Computed values

Task: estimate the r²SCAN+rVV10//rev-vdW-DF2 result for BH2OC(CH3)(CHC(CH3)(O))* → BHOC(CH3)(CHC(CH3)(O))* + H* on Ir(100) (remark: the same calculation in rev-vdW-DF2 missed its lab check; a bond is so stretched that an adsorbate may be little more than its pieces; a lower, chelated state may have been missed; no saddle was found on the path).
Answer: energy of the proposed path's top above the adsorbed reactant 0.00 eV

Task: estimate the RPBE//rev-vdW-DF2 result for SiHF* dissociation to SiH* and F* on NiSi(010) with mixed Ni/Si termination (indexed with b < a < c) (remark: the barrier may be far too high, as the top wasn't joined to the reactant; no saddle, as the path falls straight to the products).
Answer: energy of the proposed path's top above the adsorbed reactant 0.53 eV

Q: What does optB88-vdW//rev-vdW-DF2 give for H loss from SiH4* to give SiH3* and H* on the Si-terminated (10-12) facet of NbSi2 already carrying 9.1 Cl adatoms per nm² (1.53 nm² of surface per periodic cell) (remark: the same calculation in rev-vdW-DF2 missed its lab check on clean surfaces' barriers; the surface itself rearranges; an adsorbed state may be short-lived; the layer has a lower arrangement that the search missed; the layer rearranges into a higher form than its reference, and a lower one may exist; the search may have missed a lower arrangement of the layer; may include a further rebuilding of the surface; the barrier may be far too high, as the top wasn't joined to the reactant; no saddle, as the path falls straight to the products)?
A: The energy of the proposed path's top above the adsorbed reactant is 0.74 eV.

Q: What does rev-vdW-DF2 give for the bond-breaking step SiH4* → SiH3* + H* on silicon-precovered ruthenium (10-15), 5.9 Si nm⁻² (1.35 nm² of surface per periodic cell) (remark: this method missed its lab check on clean surfaces' barriers; it may split as it lands; no saddle was found on the path)?
A: The energy of the proposed path's top above the adsorbed reactant is 0.00 eV.

Task: estimate the optB88-vdW//rev-vdW-DF2 result for SiH3SiH2SiH2* → SiH2SiH2* + SiH3* on HfSi(210) (Si-term., b < c < a) (remark: the same calculation in rev-vdW-DF2 missed its lab check; an adsorbate has partly split; no saddle was found on the path).
Answer: energy of the proposed path's top above the adsorbed reactant 0.47 eV

Task: estimate the r²SCAN+rVV10//rev-vdW-DF2 result for the reaction Zr(MeCp)(CH3)* → Zr(CH3)* + (MeCp)* on Si-terminated ZrSi2(021) (axes c < a < b) (remark: the same calculation in rev-vdW-DF2 missed its lab check; no saddle was found on the path).
Answer: energy of the proposed path's top above the adsorbed reactant 1.96 eV